amorphous form of InGaZnO4, Ga atom (neighbours O at 1.82, 1.88 and 1.90 Å; nearest metal Zn at 2.80 Å; 3.0 Å from the defect) with the most spin in its sphere at an O vacancy holding one H (charge 0; as H on metal; the missing O was bonded to 2 Ga and 1 Zn; nearest metals Ga at 1.9 Å, Zn at 2.5 Å, Ga at 2.9 Å, Ga at 3.0 Å and In at 3.6 Å) | r2SCAN meta-GGA (remark: not checked against measurements; a learned potential made the glass; this method's Ga and In couplings were 30 to 70% too small in two measured radicals; the isotropic part lacks core polarization; this form is never the stable one in HSE06) | isotropic ⁶⁹Ga hyperfine coupling 2130 MHz | principal ⁶⁹Ga hyperfine value (smallest in size) 2054 MHz | principal ⁶⁹Ga hyperfine value (middle in size) 2056 MHz | principal ⁶⁹Ga hyperfine value (largest in size) 2279 MHz
amorphous SiO2 with 4.1 Si-CH3 per nm², inhibitor layer of aniline (bound by aniline → C6H6N* + H*, opening a bond of the surface), 1.45 nm² cell, 0.7 molecules per nm² | r2SCAN+rVV10 (remark: one patch of a glass that a learned potential made; sensitive to the site; the slab may have a lower form; this layer may not form) | fraction of the surface covered by the molecules' van der Waals spheres 0.25 | diameter of the widest opening 9.8 Å | mean height of the molecules' top atoms above the surface 4.6 Å